Simulation summary

Q: What does r²SCAN give for Cu₇Ag in Cmmm?
A: The density of states at the Fermi level is 0.30 per eV per atom.

Q: What does r2SCAN+U give for CrVO4-type vanadium(III) orthophosphate in Cmcm?
A: The effective mass of electrons is 4.10 m0.

Q: What does r²SCAN give for Cu₂InGa₂ in P6₃/mmc?
A: The real permittivity ε′ at 633 nm is -20 and the imaginary part of the dielectric constant at a wavelength of 633 nm is 29.

Q: What does r2SCAN+rVV10 shifted to the HSE06 gap give for Na₃Sr₂NpS₆ in C2/m?
A: The calculated absorption onset relative to the band gap is 0.17 eV, the optical absorption edge at 10 μm⁻¹ (direct transitions only) is 2.71 eV, the coefficient of direct absorption for 589 nm light is 0.47 per μm and the ideal solar cell efficiency η (thickness L = 0.5 μm, direct absorption) is 17.6 %.